Task: estimate the HISS result for interstitial Cl in amorphous In-Zn oxide (In:Zn = 2:1) (at a site where it rests at charge -1 as a chloride ion, with Cl bonded to Zn at 2.41 Å, Zn at 2.56 Å, In at 2.70 Å, In at 2.72 Å, In at 2.97 Å, Fermi level at the conduction band minimum, against ½Cl2) (remark: a learned potential made the glass; not checked against measurements; one site in one model).
Answer: E^f (q = -1) -0.75 eV

Q: What does rev-vdW-DF2 give for RhO(EtCp) adsorbed on Rh(111) (remark: this method missed its lab check)?
A: The formation energy relative to Rh(s), CH₄(g), H₂O(g) and H₂(g) is 6.43 eV.